{"compound": "InGaAsSb", "space_group": "Pmn21", "method": "DFT (PBEsol)", "a [Å]": 4.295, "b [Å]": 8.697, "unit cell dimension c [Å]": 6.042, "D_calc [g/cm^3]": 5.610, "⟨dNN⟩ [Å]": 2.557, "mean nearest-neighbour (NN) distance of antimony for a coordination number of 4 [Å]": 2.749}
{"compound": "WMo3S8", "space_group": "Pmm2", "method": "PBE+D3(BJ)", "a [Å]": 3.150, "b [Å]": 12.09, "unit cell dimension c [Å]": 5.456}
{"compound": "PdSe", "space_group": "P-3m1", "method": "DFT (PBE)", "a [Å]": 3.876, "unit cell dimension c [Å]": 5.760}
{"compound": "CuAl2-type Zr2Rh", "system": "gold atom occupying a rhodium lattice site, 1 in 8", "method": "DFT (r2SCAN)", "a [Å]": 6.542, "unit cell dimension c [Å]": 5.599, "mean distance between the dopant and its 10 nearest neighbours [Å]": 2.857, "relative variation of the volume per atom [%]": 0.544}
{"compound": "NbMoN2", "space_group": "P-6m2", "system": "W substituting for Mo, 1 in 9", "method": "DFT (r2SCAN)", "a [Å]": 2.938, "unit cell dimension c [Å]": 5.538, "mean distance between the dopant and its 6 nearest neighbours [Å]": 2.142, "relative variation of the volume per atom [%]": 0.056}
{"compound": "ordered Sn0.5Ge0.5O2", "system": "(001) thin film, about 8 Å thick ({101} on the underlying tetragonal axes)", "method": "DFT (PBEsol)", "a [Å]": 4.637, "b [Å]": 5.473, "⟨dNN⟩ [Å]": 1.886, "out-of-plane distance between the outermost atoms [Å]": 6.757}
{"compound": "CoAl6", "space_group": "R-3m", "system": "Ga substituting for Al (site 1 of 3), 1 in 24", "method": "DFT-LDA", "a [Å]": 2.792, "unit cell dimension c [Å]": 45.51, "mean distance between the dopant and its 3 nearest neighbours [Å]": 2.411, "relative variation of the volume per atom [%]": -0.069}
{"compound": "TaRuN", "space_group": "P4/nmm", "system": "O substituting for N, 1 in 8", "method": "DFT (PBE)", "a [Å]": 3.001, "unit cell dimension c [Å]": 8.131, "mean distance between the dopant and its 6 nearest neighbours [Å]": 2.288, "relative variation of the volume per atom [%]": 0.333}
{"compound": "Al", "space_group": "Fm-3m", "system": "Ag substituting for Al, 1 in 27", "method": "DFT (r2SCAN)", "a [Å]": 3.995, "mean distance between the dopant and its 12 nearest neighbours [Å]": 2.832, "relative variation of the volume per atom [%]": 0.399}
{"compound": "ordered Sc0.25In0.25Ga0.5N", "space_group": "Pm", "method": "DFT (PBEsol)", "a [Å]": 5.340, "b [Å]": 3.335, "unit cell dimension c [Å]": 5.842}
{"compound": "Y2Sc3N5", "space_group": "Immm", "method": "DFT (PBEsol)", "a [Å]": 3.274, "b [Å]": 4.650, "unit cell dimension c [Å]": 16.40}
{"compound": "ordered CdS0.5Se0.5", "space_group": "Pm", "method": "DFT (PBE)", "a [Å]": 6.988, "b [Å]": 4.287, "unit cell dimension c [Å]": 14.87}